Simulation summary

We ran GAM on Zn_Al in zinc-blende aluminum nitride (1 in 27) and found that its substitution energy is 3.47 eV.
We ran r²SCAN on La_Ta (site 1 of 2) in 1T'-tantalum ditelluride (1 in 9) (remark: doubtful: it includes the strain energy of another functional's geometry) and found that its substitution energy is -1.18 eV.
When O_N (site 3 of 3) in ordered W0.2Mo0.8N (space group P-6m2) (1 in 20) is calculated with r²SCAN (remark: doubtful), the substitution energy is -0.55 eV.
We ran LDA on Ir_Rh (next to 6 Al and 3 U) in URhAl (space group P-62m) (1 in 9) (remark: doubtful: it includes the strain energy of another functional's geometry) and found that its substitution energy is -0.21 eV.